DFT results

[r2SCAN+D3(BJ)-ATM] NTaW [No. 157], (10-10) surface plane, film 13.5 angstroms in thickness: density of states within about 0.2 eV of the Fermi level = 0.524 states/eV per atom
[PBEsol] RbEuS2 [R-3m]: density of states within about 0.2 eV of the Fermi level = 1.060 states/eV per atom, mean Fermi velocity = 1.321 10⁵ m/s, spin polarisation near the Fermi level = 99.99 %, largest spin moment on one atom = 6.346 μB